First-principles data

formula  space group  case  theory  remark  result
2H-WSe₂  P6₃/mmc  Se-site P neighboring a vacancy on the W sublattice, 2H polytype, lattice fixed to experiment, defect charge -1, point group Cs  RPBE  the ground state's spin is unsure  d(P–Se) at the defect 2.350 Å
a-HfO₂ on monolayer WSe₂  -  O atom (bonded to 1 H at 0.96 Å and 2 Hf at 2.13 to 2.14 Å; 3.3 Å from the defect's centre; 1.5 Å into the amorphous HfO2 from the interface) at interstitial H (charge +1; 1.7 Å into the amorphous HfO2 from the interface) in a stack  HSE06 ΔSCF on HSE06+D3(BJ) geometries  atoms' shifts narrowly missed their lab check; one small model of the interface; includes a wider rearrangement of the stack  ΔBE(O 1s) vs. the interior mean of defect-free amorphous HfO₂ 1.83 eV